r²SCAN+U predicts that CuMn2O5 in C2/c has a V/N of 10 Å³/atom.
r²SCAN+rVV10 predicts that Si2H2S3 in P-421c has a G of 9 GPa and an elastic modulus of 22 GPa.
DFT-r2SCAN predicts that Pd5Co3 in Cmmm has a magnetic moment per atom of 1.0 μB per atom.
DFT-r2SCAN predicts that a (111)-oriented surface of FeVAs2 in Pbcn has a surface energy of 1.2 J m⁻².
DFT-r2SCAN gives Ti24Ga8C16O in P3m1 (no spin) a theoretical Eg of 0.0 eV.
DFT-r2SCAN predicts that a (01-12)-oriented surface of Co2Mn in P-3m1 has a surface energy of 2.2 J m⁻².
In the lab, GeTe (Fm-3m) shows a density of 6.19 g/cm³ (β, cubic). rev-vdW-DF2 predicts that cubic GeTe in Fm-3m has a D_calc of 6.16 g/cm3 and an energy above the convex hull of competing phases of 15 meV atom⁻¹.
r²SCAN, for its lowest face gives Ru2Ba3O7 in I4/mmm a surface formation energy per unit area of 0.44 J m⁻² and an electron work function of 1.63 eV.